scission of surface-bound Mo(C$_{6}$H$_{6}$)$_{2}$ into surface-bound Mo(C$_{6}$H$_{6}$) and C$_{6}$H$_{6}$ on Mo(110) predosed with O to 11.4 atoms/nm², 1.75 nm² cell by rev-vdW-DF2 (remark: this method missed its lab check on clean surfaces' barriers; the layer has a lower arrangement that the search missed; the path may rise further; only an estimate, as no saddle converged) → energy of the transition state relative to the gas-phase reactant -1.17 eV
the reaction Cu(acac)2* → Cu(acac)* + acac* on Al-terminated θ-CuAl2(001) precovered with 1.1 acac per nm², 1.83 nm² cell, acac: acetylacetonate by RPBE//rev-vdW-DF2 (remark: the saddle has no imaginary mode on a rigid slab) → energy of the transition state relative to the gas-phase reactant -1.88 eV
decomposition of surface-bound SiHCl$_{3}$ to surface-bound SiCl$_{3}$ and H on Si-terminated MnP-type RhSi(011) (b < a < c) bearing a F precoverage of 10.1 per nm², 1.58 nm² cell by r2SCAN+rVV10//rev-vdW-DF2 (remark: the same calculation in rev-vdW-DF2 missed its lab check on clean surfaces' barriers; the layer has a lower arrangement that the search missed; the surface itself rearranges; counts from the reactant's rearranged layer; the top may be too high, as its layer is in a higher form than the reactant's; may include a further rebuilding of the surface; any barrier to entering the layer is left out) → energy of the transition state relative to the gas-phase reactant 0.05 eV
H$_{2}$O* → OH* + H*, Ru(10-15), 1.2 chd nm⁻² precoverage, 1.69 nm² cell, chd: 1,3-cyclohexadiene by RPBE//rev-vdW-DF2 (remark: any barrier to entering the layer is left out) → energy of the transition state relative to the gas-phase reactant 0.53 eV